| Formula | Symmetry | Case | Functional | Result |
|---|---|---|---|---|
| triclinic Ag$_{2}$GeHgSe$_{3}$Te | P1 | (010) face | r²SCAN | surface energy 0.24 J/m2 |
| monoclinic Al$_{4}$Ga$_{2}$O$_{9}$ | C2/m | temperature: 300, mass of: Ga, mass: 27.0 | Boltzmann equation in the hybrid HSE06, with Ga's mass set to 27 | share of the lattice thermal conductivity that is tunnelling between modes at 300 K by the Boltzmann equation in HSE06, with one element's mass changed 4.79 %; share of the heat-carrying phonons' scattering that is by four-phonon collisions at 300 K by the Boltzmann equation in HSE06, with one element's mass changed 3.4 %; free path beyond which half of the heat is carried at 300 K by the Boltzmann equation in HSE06, with one element's mass changed 72.4 nm; lattice thermal conductivity along a at 300 K by the Boltzmann equation in HSE06, with one element's mass changed 21.43 W/(m K); lattice thermal conductivity along b at 300 K by the Boltzmann equation in HSE06, with one element's mass changed 30.39 W/(m K); lattice thermal conductivity along c at 300 K by the Boltzmann equation in HSE06, with one element's mass changed 24.66 W/(m K) |
| orthorhombic CuMnO$_{4}$V | Cmcm | - | HSE06 | calculated band gap 2.68 eV |
| tetragonal Lu$_{2}$O$_{6}$Te | P4$_{2}$/mnm | - | an independent-particle absorption spectrum (r2SCAN, shifted to HSE06's gap) | calculated height of the onset of absorption above the band gap 0.32 eV; birefringence at 589 nm 0.084; refractive index at 589 nm 1.95 |
| LiNbO3-type MgO$_{3}$Sn | - | - | r2SCAN, from the elastic constants | longitudinal sound speed of a polycrystal 7.34 km/s; shear sound speed of a polycrystal 4.16 km/s; Debye temperature from the elastic constants 618 K |
| cubic MnO$_{6}$Sr$_{2}$Ti | Fm$\bar{3}$m | - | r2SCAN+U | formation energy -3.01 eV/atom |
| monoclinic BiLa$_{3}$S$_{6}$ | P2$_{1}$/m | temperature: 900, bands: hse06, carriers: holes, doping: 19 | phonons at Γ and the response to a field (r2SCAN) | static permittivity, as AMSET was given it 33.1; polar phonon's effective energy 29 meV |
| rhombohedral Mg$_{3}$O$_{6}$Ru | R$\bar{3}$ | - | r²SCAN | shear modulus 63 GPa; Young's modulus 165 GPa |